Simulation summary

| Formula | Symmetry | System | Functional | Result | lab value |
|---|---|---|---|---|---|
| V10CrMo | C2/m | - | MACE-MPA-0 (machine-learned potential) | K_0 203 GPa | - |
| chalcopyrite ZnGeN2 | - | (001) in-plane biaxial strain of +1% | PBE0 | theoretical E_gap 3.6 eV | unstrained ZnGeN2 (Pna21): band gap 3.2 eV |